Calculated properties

Q: What does PBEsol give for antisite disorder in OsAl (Pm-3m) (long-range order parameter 0.00, where 1 is ordered and 0 random, begun with parallel moments) (remark: the lattice partly rebuilt itself on relaxing; a cell changed shape, which a film might not allow; relaxed without spin)?
A: The average local moment magnitude is 0.00 μB and the maximum magnitude of the on-site magnetic moment is 0.00 μB.

Q: What does r2SCAN on PBEsol geometries give for Cr randomly substituted for Mo in Mo (Im-3m) (25.0 per 100 lattice sites, begun with parallel moments) (remark: from only two cells; some moments ended antiparallel, which may not be the lowest order; this functional tends to overestimate metals' moments)?
A: The average local moment magnitude is 0.15 μB and the maximum magnitude of the on-site magnetic moment is 1.65 μB.